{"compound": "CdZnS2", "space_group": "I-42d", "method": "r²SCAN", "C11 [GPa]": 90.1, "C12 [GPa]": 59.6, "C13 [GPa]": 59.1, "C33 [GPa]": 84.4, "C44 [GPa]": 35.9, "C66 [GPa]": 35.2}
{"compound": "monoclinic Ir2Al8Si", "space_group": "C2/m", "method": "r²SCAN", "C44 [GPa]": 83.2, "C55 [GPa]": 87.7, "C66 [GPa]": 86.0, "C15 [GPa]": 2.0, "C25 [GPa]": -11.9, "C35 [GPa]": 0.0}